DFT results

When RbC2N2I3 in Pmmn is calculated with r²SCAN+rVV10, the shear modulus is 4.7 GPa, the Young's modulus is 12.4 GPa, the Poisson ratio is 0.32, the density is 3.72 g/cm³, the hydrostatic bulk modulus is 10.6 GPa and the universal anisotropy index is 2.7. When La5O2NS4 in C2/m is calculated with r²SCAN, the shear modulus is 40.1 GPa, the Young's modulus is 103 GPa, the Poisson ratio is 0.29, the density is 5.41 g/cm³, the hydrostatic bulk modulus is 80.5 GPa and the universal anisotropy index is 0.19. When Mg7Ti in Fm-3m is calculated with r²SCAN, the shear modulus is 22.3 GPa, the Young's modulus is 57.3 GPa, the Poisson ratio is 0.28, the density is 2.08 g/cm³, the hydrostatic bulk modulus is 44.4 GPa and the universal anisotropy index is 4.3. We ran r²SCAN on Y5Sn3Se in P63/mcm and found that its shear modulus is 49.6 GPa, its Young's modulus is 120 GPa, its Poisson ratio is 0.21, its density is 6.03 g/cm³, its hydrostatic bulk modulus is 69.0 GPa and its universal anisotropy index is 0.17. We ran r²SCAN on Y3Pt2Zn in P4/mmm and found that its shear modulus is 39.5 GPa, its Young's modulus is 104 GPa, its Poisson ratio is 0.32, its density is 9.29 g/cm³, its hydrostatic bulk modulus is 95.9 GPa and its universal anisotropy index is 0.07. We ran r²SCAN on Cu2Ge3O8 in C2/m and found that its shear modulus is 78.7 GPa, its Young's modulus is 204 GPa, its Poisson ratio is 0.29, its density is 5.87 g/cm³, its hydrostatic bulk modulus is 157 GPa and its universal anisotropy index is 1.2. We ran r²SCAN+U on NiRhAsO6 in P-31c and found that its shear modulus is 86.2 GPa, its Young's modulus is 220 GPa, its Poisson ratio is 0.28, its density is 6.08 g/cm³, its hydrostatic bulk modulus is 153 GPa and its universal anisotropy index is 0.46. When TaCoRuGa in F-43m is calculated with r²SCAN, the shear modulus is 89.9 GPa, the Young's modulus is 239 GPa, the Poisson ratio is 0.33, the density is 12.3 g/cm³, the hydrostatic bulk modulus is 230 GPa and the universal anisotropy index is 0.80. We ran r²SCAN+U on barium monoferrite in Cmc21 and found that its shear modulus is 32.3 GPa, its Young's modulus is 84.5 GPa, its Poisson ratio is 0.31, its density is 4.77 g/cm³, its hydrostatic bulk modulus is 71.5 GPa and its universal anisotropy index is 0.14. Experiment gives BaFe2O4 (Cmc21) a density of 4.806 g/cm³ (orthorhombic, X-ray density, XRD Rietveld refinement). We ran r²SCAN+rVV10 on Y4AuTe3 in Cmmm and found that its shear modulus is 30.6 GPa, its Young's modulus is 79.0 GPa, its Poisson ratio is 0.29, its density is 6.82 g/cm³, its hydrostatic bulk modulus is 63.2 GPa and its universal anisotropy index is 1.9. When trilithium diindium tris(phosphate) in R-3 is calculated with r²SCAN, the shear modulus is 46.6 GPa, the Young's modulus is 120 GPa, the Poisson ratio is 0.29, the density is 3.63 g/cm³, the hydrostatic bulk modulus is 94.0 GPa and the universal anisotropy index is 0.26. Experiment gives it a density of 3.72 g/cm³ (hexagonal low-temperature modification, single crystal, calculated from lattice parameters). We ran r²SCAN on V2Ni5Pt5 in C2/m and found that its shear modulus is 97.6 GPa, its Young's modulus is 255 GPa, its Poisson ratio is 0.31, its density is 14.6 g/cm³, its hydrostatic bulk modulus is 223 GPa and its universal anisotropy index is 0.66. When Fe2Rh9Ir in P4/mmm is calculated with r²SCAN, the shear modulus is 140 GPa, the Young's modulus is 357 GPa, the Poisson ratio is 0.27, the density is 12.5 g/cm³, the hydrostatic bulk modulus is 261 GPa and the universal anisotropy index is 0.42. We ran r²SCAN on LiYCr2O8 in I-4m2 and found that its shear modulus is 32.5 GPa, its Young's modulus is 86.5 GPa, its Poisson ratio is 0.33, its density is 3.57 g/cm³, its hydrostatic bulk modulus is 83.7 GPa and its universal anisotropy index is 2.0. We ran r²SCAN on La2PdCu3P4 in P-4m2 and found that its shear modulus is 41.0 GPa, its Young's modulus is 110 GPa, its Poisson ratio is 0.34, its density is 6.81 g/cm³, its hydrostatic bulk modulus is 117 GPa and its universal anisotropy index is 0.63. We ran r²SCAN on Mg2ZnSeS2 in Cmc21 and found that its shear modulus is 22.9 GPa, its Young's modulus is 61.0 GPa, its Poisson ratio is 0.33, its density is 3.13 g/cm³, its hydrostatic bulk modulus is 61.3 GPa and its universal anisotropy index is 0.12. We ran r²SCAN on Zr2MnGa8 in P4/mmm and found that its shear modulus is 47.0 GPa, its Young's modulus is 122 GPa, its Poisson ratio is 0.30, its density is 7.16 g/cm³, its hydrostatic bulk modulus is 98.7 GPa and its universal anisotropy index is 0.13. When Y2PtSi2 in C2/m is calculated with r²SCAN, the shear modulus is 64.3 GPa, the Young's modulus is 162 GPa, the Poisson ratio is 0.26, the density is 7.13 g/cm³, the hydrostatic bulk modulus is 110 GPa and the universal anisotropy index is 0.16. When chalcopyrite LiInSe2 in I-42d is calculated with r²SCAN+rVV10, the shear modulus is 14.7 GPa, the Young's modulus is 38.8 GPa, the Poisson ratio is 0.32, the density is 4.49 g/cm³, the hydrostatic bulk modulus is 35.7 GPa and the universal anisotropy index is 1.2. As measured, LiInSe2 (orthorhombic, Pna21) has a density of 4.47 g/cm³. We ran r²SCAN+rVV10 on LaYAsTe in R3m and found that its shear modulus is 40.9 GPa, its Young's modulus is 103 GPa, its Poisson ratio is 0.26, its density is 6.16 g/cm³, its hydrostatic bulk modulus is 69.9 GPa and its universal anisotropy index is 1.4. When La2Pd3P4 in P-4m2 is calculated with r²SCAN, the shear modulus is 57.3 GPa, the Young's modulus is 148 GPa, the Poisson ratio is 0.29, the density is 7.01 g/cm³, the hydrostatic bulk modulus is 117 GPa and the universal anisotropy index is 0.13. When Ba2Mg5Ag5 in Pmmm is calculated with r²SCAN, the shear modulus is 18.4 GPa, the Young's modulus is 48.3 GPa, the Poisson ratio is 0.31, the density is 5.20 g/cm³, the hydrostatic bulk modulus is 42.2 GPa and the universal anisotropy index is 0.49. We ran r²SCAN on Sr2PtAg in P21/m and found that its shear modulus is 21.0 GPa, its Young's modulus is 54.2 GPa, its Poisson ratio is 0.29, its density is 6.96 g/cm³, its hydrostatic bulk modulus is 42.6 GPa and its universal anisotropy index is 0.34. When LiFeW2O8 in C2/c is calculated with r²SCAN+U, the shear modulus is 62.7 GPa, the Young's modulus is 160 GPa, the Poisson ratio is 0.28, the density is 7.11 g/cm³, the hydrostatic bulk modulus is 118 GPa and the universal anisotropy index is 0.40. Experimentally, it has a density of 7.14 g/cm³ (directly measured density).